formula; case; theory; remark; result
amorphous In-Ga-Zn oxide (In:Ga:Zn = 1:3:6); "O atom (neighbours Zn at 2.03 Å (which has 4 O), Zn at 2.03 Å (4 O), In at 2.14 Å (5 O), In at 2.19 Å (4 O); 3.0 Å from the defect) at an O vacancy holding one H (charge 0; as H on metal; the missing O was bonded to 3 In and 1 Zn; nearest metals Zn at 2.3 Å, In at 2.3 Å, In at 2.3 Å, In at 2.6 Å and In at 3.0 Å)"; LAK on r2SCAN geometries; "a learned potential made the glass; it may ionize in a larger cell; this form is never the stable one in HSE06"; "N_s↑ − N_s↓ in the atom's PAW sphere 0.019 electrons; p-projected spin density integrated over the atomic PAW sphere 0.055 electrons"
amorphous indium gallium zinc oxide with an atomic ratio of In:Ga:Zn = 2:3:1; "Ga atom (neighbours O at 1.84, 1.87, 1.88 and 1.88 Å; nearest metal Ga at 3.23 Å; 4.31 Å from the defect) at an O vacancy with one H 4.0 Å away (charge 0; as H on metal; the missing O was bonded to 2 In and 2 Ga; the metals nearest to the vacant site are In at 1.7 Å, Zn at 1.8 Å, Ga at 2.2 Å, Ga at 3.2 Å and Ga at 3.6 Å)"; LAK on r2SCAN geometries; "a learned potential made the glass; it may ionize in a larger cell; this form is never the stable one in HSE06"; "N_s↑ − N_s↓ in the atom's PAW sphere 0.005 electrons; p-projected spin density integrated over the atomic PAW sphere 0.004 electrons; spin-up minus spin-down d occupation in the atom's PAW sphere 0.001 electrons"
amorphous InGaZnO4 of low density (5.53 g/cm³); "In atom (neighbours O at 2.05, 2.10, 2.15 and 2.20 Å; H at 2.01 Å; nearest metal Zn at 2.97 Å; 2.01 Å from the defect) at an O vacancy holding one H (charge 0; as H on metal; the missing O was bonded to 1 In and 2 Zn; nearest metals Zn at 1.5 Å, Zn at 2.2 Å, In at 2.3 Å, Ga at 3.0 Å and Zn at 3.4 Å)"; HSE06 on r2SCAN geometries; "a learned potential made the glass; it may ionize in a larger cell; this form is never the stable one in HSE06"; "N_s↑ − N_s↓ in the atom's PAW sphere 0.023 electrons; p-projected spin density integrated over the atomic PAW sphere 0.024 electrons; spin-up minus spin-down d occupation in the atom's PAW sphere 0.008 electrons"
amorphous indium gallium zinc oxide with an atomic ratio of In:Ga:Zn = 1:1:2; "In atom (neighbours O at 2.10, 2.11, 2.12, 2.14 and 2.36 Å; nearest metal Ga at 3.22 Å; 4.22 Å from the defect) at an O vacancy with one H 3.6 Å away (charge 0; as H on metal; the missing O was bonded to 1 In, 1 Ga and 2 Zn; the metals nearest to the vacant site are In at 2.0 Å, In at 2.0 Å, Zn at 2.1 Å, Ga at 2.6 Å and Zn at 3.3 Å)"; HSE06 on r2SCAN geometries; "a learned potential made the glass; it may ionize in a larger cell; this form is never the stable one in HSE06"; "N_s↑ − N_s↓ in the atom's PAW sphere 0.006 electrons; p-projected spin density integrated over the atomic PAW sphere 0.002 electrons; spin-up minus spin-down d occupation in the atom's PAW sphere 0.000 electrons"
amorphous In-Ga-Zn oxide (In:Ga:Zn = 1:3:2); "Ga atom (neighbours O at 1.84, 1.84 and 1.90 Å; nearest metal Ga at 2.73 Å; 2.52 Å from the defect) with the most spin in its sphere at an O vacancy (charge +1; the missing O was bonded to 3 Ga; nearest metals Ga at 2.1 Å, Ga at 2.5 Å, Ga at 2.6 Å, Zn at 2.7 Å and Ga at 3.5 Å)"; HSE06 on r2SCAN geometries; "a learned potential made the glass; this form is never the stable one in HSE06"; "N_s↑ − N_s↓ in the atom's PAW sphere 0.104 electrons; p-projected spin density integrated over the atomic PAW sphere 0.104 electrons; spin-up minus spin-down d occupation in the atom's PAW sphere 0.012 electrons"
non-crystalline Ga-Zn oxide of metal composition Ga:Zn = 1:5; "H atom (neighbours Zn at 1.68 Å (which has 3 O), Zn at 1.68 Å (3 O); nearest O at 2.83 and 2.91 Å) at an O vacancy holding one H (charge 0; as H on metal; the missing O was bonded to 4 Zn; nearest metals Zn at 2.0 Å, Zn at 2.0 Å, Zn at 2.1 Å, Zn at 2.3 Å and Zn at 3.5 Å)"; LAK on r2SCAN geometries; "a learned potential made the glass; it may ionize in a larger cell; this form is never the stable one in HSE06"; N_s↑ − N_s↓ in the atom's PAW sphere 0.017 electrons
amorphous Ga-Zn oxide (Ga:Zn = 2:1); "Ga atom (neighbours O at 1.88, 1.93 and 1.97 Å; H at 1.84 Å; nearest metal Ga at 2.93 Å; 1.84 Å from the defect) with the most spin in its sphere at an O vacancy with one H 3.0 Å away (charge 0; as H on metal; the missing O was bonded to 2 Ga and 2 Zn; the metals nearest to the vacant site are Ga at 1.9 Å, Zn at 2.1 Å, Ga at 2.1 Å, Zn at 3.2 Å and Ga at 3.2 Å)"; HSE06 on r2SCAN geometries; "a learned potential made the glass; this form is never the stable one in HSE06"; "N_s↑ − N_s↓ in the atom's PAW sphere 0.124 electrons; p-projected spin density integrated over the atomic PAW sphere 0.107 electrons; spin-up minus spin-down d occupation in the atom's PAW sphere 0.006 electrons"
amorphous In-Zn oxide (In:Zn = 5:1); "O atom (neighbours In at 2.14 Å (which has 5 O), In at 2.15 Å (3 O), Zn at 2.19 Å (5 O), In at 2.34 Å (6 O); 3.02 Å from the defect) at an O vacancy holding one H (charge 0; as H on metal; the missing O was bonded to 4 In; nearest metals In at 1.8 Å, In at 2.4 Å, In at 2.7 Å, In at 2.7 Å and Zn at 3.4 Å)"; LAK on r2SCAN geometries; "a learned potential made the glass; it may ionize in a larger cell; this form is never the stable one in HSE06"; "N_s↑ − N_s↓ in the atom's PAW sphere 0.004 electrons; p-projected spin density integrated over the atomic PAW sphere 0.045 electrons"
amorphous indium gallium zinc oxide with an atomic ratio of In:Ga:Zn = 3:2:1; "H atom (neighbours Ga at 1.57 Å (which has 3 O), Zn at 1.95 Å (4 O); nearest O at 2.36 and 2.57 Å) at an O vacancy with one H 3.3 Å away (charge 0; as H on metal; the missing O was bonded to 1 Ga and 3 Zn; the metals nearest to the vacant site are Ga at 1.7 Å, In at 1.9 Å, Zn at 2.2 Å, Ga at 3.3 Å and In at 3.8 Å)"; r²SCAN; "a learned potential made the glass; this form is never the stable one in HSE06"; N_s↑ − N_s↓ in the atom's PAW sphere 0.002 electrons
amorphous indium gallium zinc oxide with an atomic ratio of In:Ga:Zn = 1:4:1; "In atom (neighbours O at 2.08, 2.12, 2.29 and 2.33 Å; nearest metal Ga at 3.09 Å; 3.02 Å from the defect) with the most spin in its sphere at an O vacancy holding one H (charge 0; as H on metal; the missing O was bonded to 1 In and 2 Ga; nearest metals Ga at 1.7 Å, Ga at 2.1 Å, In at 3.0 Å, Ga at 3.2 Å and Ga at 3.3 Å)"; HSE06 on r2SCAN geometries; "a learned potential made the glass; it may ionize in a larger cell; this form is never the stable one in HSE06"; "N_s↑ − N_s↓ in the atom's PAW sphere 0.262 electrons; p-projected spin density integrated over the atomic PAW sphere 0.076 electrons; spin-up minus spin-down d occupation in the atom's PAW sphere 0.004 electrons"
non-crystalline Ga-Zn oxide of metal composition Ga:Zn = 1:1; "H atom (neighbours Zn at 1.67 Å (which has 3 O), Zn at 1.82 Å (3 O); nearest O at 2.52 and 2.82 Å) at an O vacancy holding one H (charge 0; as H on metal; the missing O was bonded to 1 Ga and 3 Zn; nearest metals Zn at 1.8 Å, Zn at 1.9 Å, Ga at 1.9 Å, Ga at 2.9 Å and Zn at 3.0 Å)"; HSE06 on r2SCAN geometries; "a learned potential made the glass; it may ionize in a larger cell; this form is never the stable one in HSE06"; N_s↑ − N_s↓ in the atom's PAW sphere 0.040 electrons
amorphous indium gallium zinc oxide with an atomic ratio of In:Ga:Zn = 1:1:4; "In atom (neighbours O at 2.06, 2.08 and 2.08 Å; nearest metal Zn at 3.07 Å; 1.89 Å from the defect) with the most spin in its sphere at an O vacancy with one H 3.6 Å away (charge 0; as H on metal; the missing O was bonded to 2 In and 2 Zn; the metals nearest to the vacant site are In at 1.9 Å, In at 2.2 Å, Zn at 2.3 Å, Zn at 2.5 Å and In at 3.5 Å)"; r²SCAN; "a learned potential made the glass; it may ionize in a larger cell; this form is never the stable one in HSE06"; "N_s↑ − N_s↓ in the atom's PAW sphere 0.076 electrons; p-projected spin density integrated over the atomic PAW sphere 0.068 electrons; spin-up minus spin-down d occupation in the atom's PAW sphere 0.011 electrons"
amorphous In-Ga-Zn oxide (In:Ga:Zn = 5:1:6); "In atom (neighbours O at 2.09, 2.19, 2.26 and 2.30 Å; nearest metal Zn at 2.90 Å; 1.79 Å from the defect) with the most spin in its sphere at an O vacancy with one H 2.4 Å away (charge 0; as H on metal; the missing O was bonded to 2 In and 2 Zn; the metals nearest to the vacant site are In at 1.8 Å, In at 2.0 Å, In at 2.5 Å, Zn at 2.5 Å and Zn at 2.8 Å)"; r²SCAN; "a learned potential made the glass; it may ionize in a larger cell; this form is never the stable one in HSE06"; "N_s↑ − N_s↓ in the atom's PAW sphere 0.085 electrons; p-projected spin density integrated over the atomic PAW sphere 0.054 electrons; spin-up minus spin-down d occupation in the atom's PAW sphere 0.010 electrons"
amorphous indium gallium zinc oxide with an atomic ratio of In:Ga:Zn = 5:1:3; "In atom (neighbours O at 2.10, 2.10, 2.11, 2.16 and 2.45 Å; nearest metal In at 3.09 Å; 4.9 Å from the defect) at an O vacancy holding one H (charge 0; as H on metal; the missing O was bonded to 1 Ga and 2 Zn; nearest metals Zn at 1.6 Å, Zn at 2.0 Å, Ga at 2.3 Å, In at 3.1 Å and Ga at 3.4 Å)"; HSE06 on r2SCAN geometries; "a learned potential made the glass; it may ionize in a larger cell; this form is never the stable one in HSE06"; "N_s↑ − N_s↓ in the atom's PAW sphere 0.007 electrons; p-projected spin density integrated over the atomic PAW sphere 0.004 electrons; spin-up minus spin-down d occupation in the atom's PAW sphere 0.004 electrons"
non-crystalline In-Ga oxide of metal composition In:Ga = 2:1; "O atom (neighbours Ga at 1.89 Å (which has 5 O), In at 2.18 Å (6 O), In at 2.24 Å (5 O), In at 2.26 Å (6 O); 3.58 Å from the defect) at an O vacancy holding one H (charge 0; as H on metal; the missing O was bonded to 2 In and 2 Ga; nearest metals In at 1.8 Å, Ga at 2.1 Å, In at 2.5 Å, Ga at 2.9 Å and In at 3.0 Å)"; LAK on r2SCAN geometries; "a learned potential made the glass; it may ionize in a larger cell; this form is never the stable one in HSE06"; "N_s↑ − N_s↓ in the atom's PAW sphere 0.005 electrons; p-projected spin density integrated over the atomic PAW sphere 0.049 electrons"
Ga2O3 in the amorphous state; "Ga atom (neighbours O at 1.85 and 1.88 Å; H at 1.71 Å; nearest metal Ga at 3.01 Å; 1.71 Å from the defect) with the most spin in its sphere at an O vacancy holding one H (charge 0; as H on metal; the missing O was bonded to 3 Ga; nearest metals Ga at 1.9 Å, Ga at 2.2 Å, Ga at 2.3 Å, Ga at 3.0 Å and Ga at 3.5 Å)"; LAK on r2SCAN geometries; "a learned potential made the glass; this form is never the stable one in HSE06"; "N_s↑ − N_s↓ in the atom's PAW sphere 0.220 electrons; p-projected spin density integrated over the atomic PAW sphere 0.126 electrons; spin-up minus spin-down d occupation in the atom's PAW sphere -0.001 electrons"
amorphous In-Ga-Zn oxide (In:Ga:Zn = 2:1:2); "O atom (neighbours In at 2.12 Å (which has 5 O), In at 2.13 Å (5 O), In at 2.27 Å (4 O); 4.45 Å from the defect) at an O vacancy holding one H (charge 0; as H on metal; the missing O was bonded to 1 In and 3 Zn; nearest metals Zn at 1.8 Å, Zn at 2.3 Å, Zn at 2.3 Å, In at 3.1 Å and Zn at 3.6 Å)"; LAK on r2SCAN geometries; "a learned potential made the glass; this form is never the stable one in HSE06"; "N_s↑ − N_s↓ in the atom's PAW sphere 0.008 electrons; p-projected spin density integrated over the atomic PAW sphere 0.071 electrons"